First-principles data

Within PBEsol, a neutral C interstitial in Ta2O5 (space group Cmmm) (28-atom cell, from the pure elements) is found to have a formation energy E_f of 3.72 eV.
tetragonal Hf4FeSi (space group P4/mcc) was studied in PBEsol, where its atomic volume equals 18.0 Å^3/atom.